Crystal; Case; Theory; Remark; d_min(Gd–O), q = +1 [Å]; Δr(Gd) from the lattice site, q = +1 [Å]
rhombohedral perovskite LaAlO₃; Gd_La defect; r2SCAN meta-GGA; this charge state isn't settled; 2.39; 0.14